{"compound": "Hf0.25Zr0.75O2 (Pca2₁) doped with Si at 3.12% of the cation sublattice", "system": "zero stress, single Zr24Hf7SiO64 SQS, homogeneous polarization switching via the tetragonal phase", "method": "r²SCAN", "remark": "the same calculation in r2SCAN+rVV10 missed its lab check; real films switch at far lower fields", "intrinsic coercive field from the path's steepest slope (forward) [MV/cm]": 5.7, "intrinsic coercive field from the path's steepest slope (backward) [MV/cm]": 5.2}
{"compound": "first transition state in the aqueous cleavage of the Si-O bond of Si(OSiH3)2(OH)-OH (a cluster model of SiO2) by HF with H3PO4", "system": "3 further explicit waters, etchant at 1 mol/L, its parts already together, associative path; at this point: Si-F forms and H transfer", "method": "B3LYP-D4/C-PCM", "Si-O distance (bond to the leaving group) [Å]": 1.655, "magnitude of the imaginary frequency [cm-1]": 154, "Si-F distance (forming bond) [Å]": 2.188, "angle between the forming bond and the bond to the leaving group [degrees]": 83}
{"compound": "monoclinic HfO2 (P21/c) alloyed with Ti at 12.5% of the metal sites", "system": "on a (111) polar-phase template at -2% epitaxial strain, in its own energetically favored orientation, one Hf28Ti4O64 quasirandom configuration", "method": "r2SCAN+rVV10", "remark": "not checked against measurements; the monoclinic phase is strongly distorted", "energy relative to the polar Pca21 film [meV per formula unit]": -4.6}
{"compound": "non-crystalline In–Ga–Zn oxide with [In]:[Ga]:[Zn] = 2:1:3", "system": "metal atom (of those within 4 Å) whose 1s level changes most at interstitial H (charge +1)", "method": "HSE06 ΔSCF on r2SCAN geometries", "remark": "not checked against measurements; a learned potential made the glass; without the cell's charged background, about 0.2 eV higher per unit of positive charge; some sites include a lasting rearrangement of the glass", "core-level Ga 2p binding-energy shift (relative to its element's mean in the defect-free film, mean over 4 sites where that is Ga) [eV]": 0.14, "core-level Ga 2p binding-energy shift (relative to its element's mean in the defect-free film, lowest of 4 sites where that is Ga) [eV]": -0.17, "core-level Ga 2p binding-energy shift (relative to its element's mean in the defect-free film, highest of 4 sites where that is Ga) [eV]": 0.33, "core-level In 3d binding-energy shift (relative to its element's mean in the defect-free film, mean over 12 sites where that is In) [eV]": 0.23, "core-level In 3d binding-energy shift (relative to its element's mean in the defect-free film, lowest of 12 sites where that is In) [eV]": -0.50, "core-level In 3d binding-energy shift (relative to its element's mean in the defect-free film, highest of 12 sites where that is In) [eV]": 0.69}
{"compound": "amorphous In-Ga-Zn oxide (In:Ga:Zn = 1:3:2)", "system": "O atom (neighbours Ga at 1.79 Å (which has 4 O), Ga at 1.96 Å (5 O), In at 2.33 Å (4 O); 3.23 Å from the defect) at an O vacancy with one H 2.5 Å away (charge -1; as H on metal; the missing O was bonded to 2 In, 1 Ga and 1 Zn; the metals nearest to the vacant site are In at 1.8 Å, In at 1.9 Å, Ga at 2.3 Å, Zn at 2.5 Å and Zn at 3.7 Å)", "method": "HSE06 on r2SCAN geometries", "remark": "such values missed their lab check; a learned potential made the glass; metals trap two of the electrons, and in HSE06 such forms are almost never as stable as charge +1", "quadrupole coupling C_Q of ¹⁷O [MHz]": 5.63, "field-gradient asymmetry η": 0.31}
{"compound": "enol-form 1,1,1,5,5,5-hexafluoroacetylacetone on bare Cu(100)", "system": "molecular adsorbate, areal density 0.99 nm⁻²", "method": "r2SCAN+rVV10", "remark": "this method missed its lab check", "adsorption energy (negative if bound) [eV]": -1.60}
{"compound": "adsorbed Cl atom on the Si-terminated NbSi2(10-12) surface precovered with 7.8 CH3/nm²", "system": "1.53 nm² surface supercell", "method": "r2SCAN+rVV10//rev-vdW-DF2", "remark": "the same calculation in rev-vdW-DF2 missed its lab check on clean surfaces; the surface itself rearranges; may include a further rebuilding of the surface", "adsorption energy (negative if bound) [eV]": -3.49, "change in adsorption energy from the clean surface (positive if weaker) [eV]": 0.32}
{"compound": "non-crystalline In–Ga–Zn oxide with [In]:[Ga]:[Zn] = 3:2:1", "system": "O atom (bonded to 1 In and 2 Ga; 3.84 Å from the defect) at an O vacancy holding one H (charge -1; as H on metal; the missing O was bonded to 1 In, 1 Ga and 1 Zn; nearest metals In at 1.7 Å, Ga at 1.8 Å, Ga at 2.7 Å, Ga at 3.1 Å and In at 3.7 Å)", "method": "LAK on r2SCAN geometries", "remark": "such values missed their lab check; a learned potential made the glass; metals trap two of the electrons, and in HSE06 such forms are almost never as stable as charge +1; includes a lasting rearrangement of the glass", "quadrupole coupling C_Q of ¹⁷O [MHz]": 5.60}
{"compound": "OH-terminated amorphous SiO2 (4.1 OH nm⁻²)", "system": "band of the bend of OH bonded to Si (mixed with the Si-O stretch of OH bonded to Si; umbrella of SiH3 bonded to O; the 2nd highest in wavenumber of 3 such; one mode per cell) at the reacting site after the step O-H* + SiH3(NiPr2) → O-SiH3* + HNiPr2, 1.5 nm² supercell", "method": "r2SCAN+rVV10", "remark": "one small patch, and a learned potential made the glass; the product may have lower forms", "share of the named motion in the band [%]": 43}
{"compound": "HCHO* decomposition to CH2* + O* over Ir(111) in the presence of coadsorbed ethylcyclopentadienyl (EtCp) at 1.9 nm⁻²", "system": "1.61 nm² surface supercell", "method": "optB88-vdW//rev-vdW-DF2", "remark": "the same calculation in rev-vdW-DF2 missed its lab check on clean surfaces' barriers; the clean surface's cell may differ in width", "energy of the transition state less that on the clean surface, both relative to the gas [eV]": 0.04}
{"compound": "InP", "space_group": "F-43m", "system": "recoiling In atom, bonded to 4 P, 144-atom cell at 0 K, kicked along [0.34 0.92 -1], 49° from pointing at a bonded neighbour, on a line that passes 1.0 Å from the In atom 4.0 Å ahead, one trajectory after a recoil of 14.3 eV", "method": "HSE06 on r2SCAN geometries", "remark": "not checked against measurements", "energy stored in the relaxed damage [eV]": 5.64}
{"compound": "amorphous Al2O3 film on amorphous In3GaZn2O8", "system": "O atom (bonded to 2 Al at 1.82 to 1.91 Å, 1 In at 2.16 Å and 1 Zn at 2.18 Å; 2.5 Å from the defect's centre; 0.6 Å into the amorphous Al2O3 from the interface) at an O vacancy (charge +2; 0.4 Å into the amorphous Al2O3 from the interface) in a stack", "method": "HSE06 ΔSCF", "remark": "atoms' shifts narrowly missed their lab check; one small model of the interface; includes a wider rearrangement of the stack", "core-level O 1s binding-energy shift (relative to the same atom without the defect) [eV]": 0.50}
{"compound": "atomic F adsorbed on Si-terminated C54-TiSi2(111) precovered with 13.2 F per nm²", "system": "1.36 nm² surface supercell", "method": "RPBE//rev-vdW-DF2", "remark": "the same calculation in rev-vdW-DF2 missed its lab check on clean surfaces; the surface itself rearranges; the layer rearranges into a lower form than its reference; the layer has a lower arrangement that the search missed; the search may have missed a lower arrangement of the layer; may include a further rebuilding of the surface; the layer is metastable", "adsorption energy (negative if bound) [eV]": -5.18}
{"compound": "a parallel bilayer of GaSe in AbbA AbbA stacking", "system": "at +4% biaxial strain, sites lettered from the bottom, anions in capitals", "method": "HSE06-D3(BJ) on r2SCAN+rVV10 geometries", "remark": "not checked against measurements; sensitive to the layer spacing, which this method didn't relax", "energy relative to AbbA BccB stacking [meV per unit cell]": 122.43}
{"compound": "HfZrO4", "space_group": "Pc", "system": "Mn on Hf's site, polar orthorhombic phase, Hf and Zr in alternate (001) planes, charge +1, spin 2, about C1 symmetry, nucleus: Mn with 6 O at 1.87 to 1.99 Å, part of the defect and with the most spin", "method": "HSE", "remark": "transition-metal guests' couplings missed their lab check; a state with opposed spins is lower; the ground state is unsure; the orbital term is left out, and may be large", "principal ⁵⁵Mn hyperfine value (smallest in size) [MHz]": -88.5, "principal ⁵⁵Mn hyperfine value (middle in size) [MHz]": -98.6, "principal ⁵⁵Mn hyperfine value (largest in size) [MHz]": -112, "core-polarization part of the isotropic ⁵⁵Mn hyperfine coupling [MHz]": -192}
{"compound": "amorphous-phase Zr2Al2O7", "system": "one Kr atom, most favorable site in one cell, center to nearest glass atom 1.58 Å before insertion, shortest contact after insertion 2.58 Å for Kr–O, no thermal motion", "method": "r2SCAN+rVV10", "remark": "a learned potential made the glass; bonds of the glass change", "Bader charge of Kr [e]": 0.00, "largest displacement of an atom of the glass [Å]": 1.36, "strain energy of the glass [eV]": 1.55, "strain energy that stays once the gas is removed [eV]": 0.91}
{"compound": "molybdenum", "space_group": "Im-3m", "system": "(100) cleavage through a layer of substitutional Ir on Mo sites, iridium sheet concentration 2.52/nm², equivalent to 1 in every 4 primitive planar cells, neutral supercell, split at an interlayer distance of 1.58 Å", "method": "r2SCAN+rVV10 on r2SCAN geometries", "remark": "not checked against measurements; r2SCAN probably overstates the clean faces' magnetism", "relaxed work of separation (both faces together) [J/m²]": 6.87}
{"compound": "wurtzite gallium mononitride", "system": "silver atom occupying a gallium lattice site, charge 0, spin 1, about Cs symmetry, nucleus: Ga with 4 N at 1.93 to 1.95 Å, 1.93 Å from the atom with the most spin, mean of 2 alike", "method": "DD-PBE0 on HSE06 geometries", "remark": "the isotropic part lacks core polarization", "isotropic ⁶⁹Ga hyperfine coupling a [MHz]": -32.8, "axial ⁶⁹Ga hyperfine coupling b (A∥ = a + 2b) [MHz]": -0.60}
{"compound": "amorphous Ga-Zn oxide (Ga:Zn = 1:2)", "system": "Zn atom (bonded to 4 O; 2.46 Å from the defect) at interstitial H (charge -1; as a hydroxyl; nearest metals Zn at 2.5 Å, Ga at 2.5 Å, Zn at 2.6 Å, Ga at 2.7 Å and Zn at 2.8 Å)", "method": "r²SCAN", "remark": "not checked against measurements; a learned potential made the glass; it may ionize in a larger cell; metals trap two of the electrons, and in HSE06 such forms are almost never as stable as charge +1; without the cell's charged background, about 0.2 eV higher per unit of positive charge; with the core hole its sign may differ", "initial-state Zn 1s binding-energy shift (relative to its element's mean in the defect-free film) [eV]": 0.01, "initial-state Zn 1s binding-energy shift (relative to the same atom without the defect) [eV]": 0.33}
{"compound": "the reaction Rh(cod)(Cp)* → Rh(cyclo[CCHCHCHCH])(cod)* + H* on Rh(211) precovered with 7.3 CO per nm²", "system": "1.78 nm² cell, cod: 1,5-cyclooctadiene", "method": "harmonic transition-state theory on r2SCAN+rVV10//rev-vdW-DF2", "remark": "the same calculation in rev-vdW-DF2 missed its lab check on clean surfaces' barriers; the slab's lower magnetic state isn't used; may be too fast, as any rise to the separated fragments isn't counted", "log10 of the reaction probability per collision from the gas (300 °C, if the layer doesn't block it)": 0.0}
{"compound": "zirconium disilicide", "space_group": "Cmcm", "system": "lanthanum atom occupying a silicon lattice site, most favorable crystallographically distinct site", "method": "RPBE on r2SCAN geometries", "remark": "not checked against measurements", "solution energy (against bulk La and bulk Si) [eV]": 3.37}
{"compound": "monoclinic zirconium(IV) oxide", "system": "zirconium vacancy complexed with a chlorine atom occupying an oxygen lattice site, charge -1, at a 3-fold site of O, C1 symmetry, atom: the defect's Cl, with 1 O and 2 Zr as neighbours", "method": "RPBE at r2SCAN's lattice", "single-atom (Einstein) wavenumber (stiffest axis, with all other atoms held) [cm-1]": 412}
{"compound": "Si(100)-(2×1), with one Cl on each dimer atom", "system": "S atom (in Cl2S, which has no bond to the surface; bonded to 2 Cl) of reacted SOCl2 (split into Cl2S (with no bond to the surface) and O (on Si)), coverage 0.85 per nm²", "method": "r2SCAN on r2SCAN+rVV10 geometries", "remark": "other products may be lower", "Bader charge of S (ground state) [e]": 0.45}
{"compound": "hafnium(IV) silicate", "space_group": "I41/amd", "system": "tin atom occupying a hafnium lattice site, net spin moment: 0 μB for charge 0, 1 μB for charge -1", "method": "HISS", "remark": "one charge is never the lowest (negative U); such values missed their lab check", "emission width at 0 K (hole capture at charge -1) [eV]": 0.68}